DFT results

Compound & System & Functional & Remark & Result \\
\hline
amorphous InGaZnO4 quenched at 3 K/ps & Zn atom (bonded to 4 O; 3.85 Å from the defect) at an O vacancy holding one H (charge +1; as H on metal; the missing O was bonded to 2 In and 1 Ga; nearest metals Ga at 1.8 Å, In at 2.0 Å, In at 2.4 Å, Zn at 3.2 Å and Zn at 3.3 Å) & r2SCAN & such values missed their lab check; a learned potential made the glass & ⁶⁷Zn quadrupolar coupling constant C_Q -9.7 MHz; asymmetry parameter η of the electric field gradient tensor 0.86 \\
gas-phase conversion of BCl3 to BCl2I via protonolysis by HI with release of HCl & - & ωB97M-V//ωB97X-D3(BJ) & - & quantum tunnelling correction factor at 100 °C from the Eckart model for the highest transition state 1.8; quantum tunnelling correction factor at 200 °C from the Eckart model for the highest transition state 1.4; quantum tunnelling correction factor at 300 °C from the Eckart model for the highest transition state 1.3; quantum tunnelling correction factor at 400 °C from the Eckart model for the highest transition state 1.2 \\
α-cristobalite SiO2(101) with 4.9 single silanols per nm² & etch step (*O)3SiF + COF2(g) → (*O)2SiF2 + *OCOF (COF2 breaking the Si-O back bond), 1.63 nm² cell & r2SCAN+rVV10 & - & length of the new silicon–fluorine bond in the reaction product 1.57 angstrom; length of the new oxygen–carbon bond in the reaction product 1.33 angstrom \\
gaseous SiMe3(NiPr2) & name: (diisopropylamino)trimethylsilane & binary-encounter-Bethe (BEB) theory on Hartree-Fock orbitals with an ωB97M-V threshold & not checked against measurements & σ_max (total electron-impact ionization) 29.8 Å²; electron energy E_max at peak ionization cross section 74 eV \\